DFT results

Within GGA-PBEsol, Y4CdS2 (#63) is found to have a shear modulus of elasticity of 33 GPa and a Young's modulus of 86 GPa.
GdPd2Ga (#62) was studied in r²SCAN, where its shear modulus of elasticity equals 34 GPa and its Young's modulus equals 94 GPa.
BiBO3 (#14) was studied in r2SCAN+rVV10, where its shear modulus of elasticity equals 35 GPa and its Young's modulus equals 90 GPa.
Within DFT-LDA, La4CoIn (#12) is found to have a shear modulus of elasticity of 17 GPa and a Young's modulus of 45 GPa.
RbAlSi3O8 (P-1) was studied in r2SCAN+rVV10, where its shear modulus of elasticity equals 30 GPa and its Young's modulus equals 77 GPa.
quadruple perovskite CaCu3V4O12 was studied in r²SCAN, where its shear modulus of elasticity equals 124 GPa and its Young's modulus equals 317 GPa.
Within r²SCAN, Ti2VC3 (#164) is found to have a shear modulus of elasticity of 212 GPa and a Young's modulus of 508 GPa.
BaMg6Hg2 (#123) was studied in r²SCAN, where its shear modulus of elasticity equals 18 GPa and its Young's modulus equals 46 GPa.
Y2MoO5 (#62) was studied in r²SCAN, where its shear modulus of elasticity equals 107 GPa and its Young's modulus equals 272 GPa.
Mg2ZnSb2 (#156) was studied in r²SCAN, where its shear modulus of elasticity equals 21 GPa and its Young's modulus equals 54 GPa.
Mn24Si8O32ClF15 (#1) was studied in r2SCAN+U, where its shear modulus of elasticity equals 41 GPa and its Young's modulus equals 110 GPa.
Within r²SCAN, Mn3Pd7 (#65) is found to have a shear modulus of elasticity of 56 GPa and a Young's modulus of 151 GPa.